Calculated properties

Compound, Space group, System, Functional, Remark, Emission FWHM at 0 K for electron capture in charge state +3 [eV]
monoclinic HfO2, P21/c, "interstitial C, net spin 1 μB at charge +3 and 0 μB at charge +2, in a metastable form at charge +3", HISS, one charge is never the lowest (negative U); such values missed their lab check, 0.66